Calculated properties

1. Ir2 Lu1 Sc1 (P4/mmm): r2SCAN volumetric mass density 14.29 g/cm3, decomposition energy ΔE$_{d}$ (compound minus competing phases) 10 meV per atom, cohesive energy of the solid 6.71 eV per atom, DOS(E$_{F}$) 0.29 per eV per atom
2. Ca3 Mg1 Pt8 (R$\bar{3}$m): r2SCAN volumetric mass density 12.73 g/cm3, decomposition energy ΔE$_{d}$ (compound minus competing phases) 142 meV per atom, cohesive energy of the solid 5.25 eV per atom, DOS(E$_{F}$) 0.76 per eV per atom